Simulation summary

1. vacancy-ordered double perovskite rubidium hexabromostannate: HSE06@PBE calculated Eg 2.30 eV
2. rhombohedral Zr2CSi (R-3m): PET-OMat-S (machine-learned potential) (remark: without LO-TO splitting) maximum zone-center phonon frequency (no LO-TO splitting) 546 cm^-1